## the reaction Al(N(CH3)2)3Cl* → Al(N(CH3)2)3* + Cl* on Al/Ru-terminated RuAl(110)
RPBE//rev-vdW-DF2 results
intrinsic activation energy of the surface step, from the adsorbed reactant: 0.09 eV

## ordered Hf0.5Zr0.5O2 (space group Pc), Y–Y complex (Y_Zr–Y_Zr), polar orthorhombic phase, Hf and Zr in alternate (001) planes, charge -1, spin 1/2, about C1 symmetry, nucleus: Hf with 7 O at 2.05 to 2.21 Å, 2.17 Å from the atom with the most spin
HSE06 results
remark: this charge is never the stable one
integrated spin magnetization in the atom's Voronoi volume: -0.016 electrons
integrated s spin density inside the atomic PAW sphere: -0.001 electrons
PAW-sphere p spin population of the atom: -0.001 electrons
atomic d spin population ρ_d (PAW sphere): -0.016 electrons

## non-crystalline In–Ga–Zn oxide with [In]:[Ga]:[Zn] = 4:1:1, In atom (bonded to 6 O; 3.73 Å from the defect) at interstitial H (charge -1; as H on metal; nearest metals Zn at 1.7 Å, In at 1.9 Å, In at 3.1 Å, Zn at 3.2 Å and In at 3.2 Å)
r2SCAN results
remark: not checked against measurements; a learned potential made the glass; usually not the lowest form at this charge; without the cell's charged background, about 0.2 eV higher per unit of positive charge; with the core hole its sign may differ
In 1s binding energy shift without final-state effects, relative to the In average in the defect-free film: -0.09 eV
In 1s binding energy shift in the initial-state approximation, relative to the same atom without the defect: -0.03 eV

## alpha-quartz SiO2 (space group P3221), B at an interstitial site (B_i), total spin moment of 1 μB in the +2 charge state and 0 μB in the +1 charge state, with a metastable structure in the +2 charge state
r2SCAN results
remark: one charge is never the lowest (negative U); such energies were too low in their lab check
photon energy of vertical emission on electron capture at charge +2, if radiative: 3.81 eV
E_opt (vertical), hole photoionization to the valence band from charge +2: 2.80 eV

## clean Rh(111) surface, surface Rh atom (bonded to 9 Rh, and to Cl of the adsorbate; level with the adsorbate-free surface's top heavy atom; one of 4 alike) beside the adsorbed product of the step SiCl4 → SiCl3* + Cl*, at a coverage of 1.01/nm²
r²SCAN ΔSCF on r²SCAN+rVV10 geometries results
remark: its lab check passed, but had no case like this; the product may have lower forms
Rh 3d5/2 binding energy (referenced to the Fermi level, calibrated to one measured line): 306.88 eV
Rh 3d5/2 binding energy shift relative to the substrate peak: -0.34 eV
initial-state contribution to the Rh 3d5/2 core-level shift relative to the substrate peak: -0.39 eV
ΔBE_final(Rh 3d5/2) vs. substrate peak: 0.05 eV

## BaF2 (space group Fm-3m), fluorite lattice, pulled along [110], free to deform laterally and in shear
r2SCAN results
remark: past the first instability in r2SCAN
transverse strain along [001] at 32.5% tensile strain: -3.6 %

## adsorbed Al(N(CH3)2)2[MeC(NMe)2] on the aluminum/rhodium-terminated (110) surface of RhAl, Me-amd: N,N'-dimethylacetamidinate
r²SCAN+rVV10//rev-vdW-DF2 results
remark: the same calculation in rev-vdW-DF2 missed its lab check on binding energies
ΔG_ads (harmonic approximation, 400 °C, 10 Pa): -0.22 eV

## non-crystalline In–Ga–Zn oxide with [In]:[Ga]:[Zn] = 2:1:3, O atom (neighbours Zn at 1.94 Å (which has 4 O), Zn at 2.03 Å (4 O), In at 2.10 Å (6 O), Zn at 2.13 Å (4 O)), pristine structure from quench run 2, 1 eV line broadening, absolute energy scale set by the measured peak of ZnO
r²SCAN with a full core hole results
remark: such values missed their lab check; a learned potential made the glass
O K-edge absorption onset at a cross section of 0.25 Mb: 531.88 eV
spectral centroid E_c of the oxygen K-edge absorption in the range 528 to 548 eV: 538.32 eV
O K-edge XAS peak position (only peak): 535.0 eV

## thermal ALD of Mo on Mo(110) from MoO2F2, then B2H6, doses: 10 Pa for 2 s then 100 Pa for 10 s, with 5 s purges
a mean-field microkinetic model on rev-vdW-DF2 (worse than guessing on published processes) results
remark: this model missed its lab check; saturation is unsure, as dense layers rebuild the surface; no growth of Mo, with solid B favoured; that may be false, as this functional puts deposition too far uphill
net Mo atom uptake per ALD cycle at 200 °C: 0.00 atoms/nm²

## Pd(111) with adsorbed NO and no other surface species or termination layer, associative (non-dissociative) adsorption at 0.95 nm⁻²
vdW-DF2 results
d_min(N_ads-Pd_surf): 2.08 Å

## amorphous indium gallium oxide with an atomic In:Ga ratio of 3:1, O atom (of those within 4 Å) whose 1s level changes most at an O vacancy holding one H (charge +1)
LAK ΔSCF on r²SCAN geometries results
remark: not checked against measurements; a learned potential made the glass; without the cell's charged background, about 0.2 eV higher per unit of positive charge; some sites aren't minima in HSE06; some sites include a lasting rearrangement of the glass
mean O 1s core-level binding-energy shift over the 7 sites bonded to 4 In (relative to the O mean in the defect-free film): 0.08 eV

## wurtzite GaN (space group P63mc), Al on Ga's site next to a vacancy of Ga, net spin 2 μB at charge -1 and 1 μB at charge -2
HISS results
remark: such values missed their lab check
emission bandwidth at 0 K for electron capture by a center of charge -1: 0.45 eV
free-to-bound emission linewidth at 0 K (hole capture in charge state -2): 0.43 eV